double perovskite Sr₂NiUO₆, (010) surface by band alignment (HSE06, as a correction to r2SCAN+U+rVV10) (remark: about 1.9 eV less on a face of like energy) => HSE06 valence band offset (hole barrier) from InP at the most stable surface 1.07 eV
thortveitite-type Cd2As2O7 [C2/m], (110) surface by band alignment (HSE06, as a correction to r2SCAN+rVV10) (remark: about 0.5 eV more on a face of like energy) => HSE06 valence band offset (hole barrier) from InP at the most stable surface 2.41 eV